Calculated properties

crystal, case, theory, remark, result
"Si(100)-(2×1), with one Cl on each dimer atom", "N atom (bonded to 2 C, and to Si of the surface) of intact adsorbed imidazole, coverage 0.85 per nm²", PBEsol ΔSCF on r²SCAN+rVV10 geometries, a bond of the surface opens, "N 1s core ionization energy (relative to the vacuum level of the surface with no adsorbate, calibrated using one experimental peak) 406.25 eV"
gas-phase reaction ZnBr2 → ZnBr + Br, -, a collision-limit estimate on ωB97M(2)//PBE0-D3(BJ) with Lindemann falloff, not checked against measurements, "log₁₀ kub (s⁻¹), upper bound at T = 300 °C and p(N₂) = 100 Pa -22.8"
amorphous Al₂O₃ with 7.2 OH/nm², "reaction O-[C6H15Si]* + MoO2Cl2 → O-MoOCl2(O[C6H15Si])* at a full inhibitor layer of butyl(dimethylamino)dimethylsilane (bound by SiMe2(nBu)(NMe2) + H* → SiC6H15* + C2H7N; 2.7 per nm²), less one molecule per cell,, 1.11 nm² cell", r²SCAN+rVV10, an unconfirmed saddle; one patch of a glass that a learned potential made; the reference layer relaxed to a lower form; the slab has a lower form, "TS Si···O distance, shorter reacting contact 1.91 Å; larger reactive Si-O separation at the transition state 2.13 Å; Mo–O distance of the forming or breaking bond in the activated complex 2.04 Å"
surface reaction CCHCCHCO_ads → CHCCHC_ads + CO_ads over Ni(111), -, harmonic transition-state theory on optB88-vdW//rev-vdW-DF2, the same calculation in rev-vdW-DF2 missed its lab check on barriers, "log10 of the forward rate constant in s⁻¹ at 200 °C 6.0; log10 of the forward rate constant in s⁻¹ at 300 °C 7.4; log10 of the forward rate constant in s⁻¹ at 400 °C 8.3; log10 of the reverse rate constant in s⁻¹ at 300 °C, per site at unit coverages -0.1"